Computed values

formula; symmetry; system; theory; remark; result
In4PSb3; R3m; (11-20) surface, 4.5 Å film; HSE06; -; ionization energy 5.3 eV
HgCd4S2Se3; Cm, no. 8; -; PET-MAD-S 1.6 (machine-learned potential); -; bulk modulus 52 GPa
SrBa3; Cmcm, no. 63; -; r2SCAN; -; "lattice constant a 9.998 Å; lattice constant b 14.12 Å; lattice constant c 7.088 Å"
GaSI; Pmn21, no. 31; neutral I vacancy (VI), 36-atom supercell, elemental reference states; MACE-MPA-0+D3(BJ) (machine-learned potential); -; defect formation energy 1.6 eV
Al4CuIr3La2; C222, no. 21; Al-site Zn (ZnAl) (site 2 of 3), 1/12 substitution; PBEsol; -; "lattice constant a 5.920 Å; lattice constant b 5.931 Å; lattice constant c 10.50 Å; mean distance from the doped site to its 4 nearest neighbours 2.583 Å; change in volume per atom -0.197 %"
AgScY2; P4/mmm, no. 123; Sc-site Ta (TaSc), 1/8 substitution; r2SCAN+SOC; -; density of states within about 0.4 eV of the Fermi level 1.256 states/eV per atom
CdBeSe2(010) surface; Pmc21, no. 26; d_slab = 20.9 Å; HSE06; -; "mean distance to the nearest neighbour 2.343 Å; distance between the film's outermost nuclei 18.74 Å; shortest distance between two atoms 2.225 Å"
RhCoW; Imm2, no. 44; -; r2SCAN; -; calculated band gap 0.0 eV
Zn8Ti3Hf; P3m1, no. 156; neutral Zn vacancy (VZn) (site 3 of 4), 36-atom supercell, elemental reference states; PBEsol; -; defect formation energy 1.8 eV
Ga5AlSb6; Pmm2; In substituting for Ga (site 2 of 3), 1 in 10; r2SCAN+D3(BJ)-ATM; -; "calculated widest gap near the Fermi level 0.596 eV; calculated gap between filled and empty levels 0.596 eV"
In2Mg2Ca2Ba(11-20) surface; R-3m, no. 166; d_slab = 5.1 Å; AM05; -; calculated band gap 0.0 eV
Ni5FeMn4; C2/m, no. 12; neutral Mn vacancy (VMn) (next to 2 Fe, 4 Mn and 8 Ni), 30-atom supercell, elemental reference states; r2SCAN; doubtful: it includes the strain energy of another functional's geometry; defect formation energy 1.6 eV
CaOCl; C2/m, no. 12; two-dimensional (2D) nanosheet, 3 layers thick; r2SCAN+D3(BJ); -; hole mass (harmonic mean over directions) 1.752 m_e
CsBeCl3; C2/m; (110) surface, 20.9 Å film; TASK; -; ionization energy 6.9 eV
Mo2TiZrC4(010) surface; C2/m, no. 12; d_slab = 4.6 Å; r2SCAN; -; work function 3.9 eV
ZrHfSSe3; Cm, no. 8; two-dimensional (2D) nanosheet, 3 layers thick; HSE06+D3; -; calculated smallest direct gap 1.259 eV
Ga3PAs2; C2/m, no. 12; -; HSE06; -; density of states within about 0.4 eV of the Fermi level 0.402 states/eV per atom
Mg4TeS3; Amm2, no. 38; -; WC+SOC; -; mean electron mass 0.25 m_e
Ti3NbO8; Pmm2, no. 25; neutral Ti self-interstitial (Ti_{i}), 24-atom supercell, elemental reference states; vdW-DF3-opt2; doubtful: it includes the strain energy of another functional's geometry; defect formation energy 1.4 eV
CuAuSr2; P21/m, no. 11; Sr-site Hf (HfSr) (next to 3 Au and 4 Cu), 1/16 substitution; r2SCAN; -; density of states within about 0.4 eV of the Fermi level 0.564 states/eV per atom
Hf8C2N3; C2/m, no. 12; -; r2SCAN; -; energy of formation -1.2 eV/atom
CuKCl2; -; thin (11-20)-oriented layer, thickness t ≈ 10 Å (ordered-cell indices), Na substitution at the outermost K sites; PBEsol; -; electron affinity 2.6 eV
PdCu2Sn2; P-6m2; Li substituting for Pd, 1 in 6; r2SCAN; -; "lattice constant a 4.422 Å; lattice constant c 5.262 Å; mean distance from the doped site to its 11 nearest neighbours 2.701 Å; change in volume per atom -0.990 %"
GaTi4Ge7; C2, no. 5; -; PBEsol; -; density of states within about 0.4 eV of the Fermi level 0.290 states/eV per atom